Task: estimate the LDA result for Mo2BiYN6 [C2/c, monoclinic].
Answer: hole conductivity effective mass (directional harmonic mean) 0.882 m_e

Task: estimate the HSE12 result for a sheet of HBiSe2O6 [Cmc21] (3 layers) (remark: doubtful).
Answer: ionization potential (IP) 6.18 eV

Q: What does PBEsol give for the (100) facet of IrHfGe [Pnma, orthorhombic] (slab thickness = 9.7 Å)?
A: The γ_surf is 2.21 J/m².

Q: What does PBEsol give for a cadmium substitutional on indium in In2Pd9La [P4/mmm, tetragonal] (substituted fraction x = 1/4)?
A: The ΔE_sub is 0.89 eV.